Simulation summary

Task: estimate the BEEF-vdW result for substitutional Ge on the Al site (GeAl) in rhombohedral intermetallic Ca2PdAl3 in R-3m, #166 (1/12 substitution).
Answer: DOS within ~0.4 eV of EF 0.479 states/eV per atom

Q: What does PBEsol+U+SOC give for a 2D slab of tetragonal CrPO5 in P4/n, #85 (2 ML)?
A: The magnetization M is 0.14 μB per atom.